silver sulfide (space group Fd-3m, no. 227) by r2SCAN+rVV10 -> net magnetic moment μ 0.00 μ_B/atom
BaAl2Se4 (space group P4/nbm) by PBE -> net magnetic moment μ 0.00 μ_B/atom
Ta5B4C (space group Pmmn, no. 59) by PBE -> E_f -0.76 eV per atom
W9Nb (space group P4/mmm, no. 123) by r2SCAN -> shear modulus 148 GPa, Young's modulus (Y) 382 GPa
tetragonal Co3La4O10 by r2SCAN+U -> E_f -2.73 eV per atom
Rh3Mn2Hf (space group P-3m1, no. 164) by r2SCAN -> maximum atomic magnetic moment μ_max 3.96 μ_B, saturation magnetic polarisation J_s 1.18 T, Fermi-level spin polarization magnitude 54 %, magnetic energy difference ΔE = E_other − E_FM (lowest-energy other order) 48 meV per magnetic atom
MgMn2Ga2Si (space group P4mm) by r2SCAN+rVV10 -> maximum atomic magnetic moment μ_max 3.13 μ_B, saturation magnetic polarisation J_s 0.00 T, Fermi-level spin polarization magnitude 0.0 %, magnetic energy difference ΔE = E_other − E_FM (lowest-energy other order) -30 meV per magnetic atom
LuYbRbF6 (space group I4mm, no. 107) by r2SCAN -> atomic volume 15.6 A^3/atom